Calculated properties

r²SCAN+rVV10 run on ordered InTe0.5Se0.5 (space group R3m, rhombohedral) finished: bulk modulus = 26 GPa
r²SCAN run on GaInTe3 (space group Cm, monoclinic) finished: bulk modulus = 23 GPa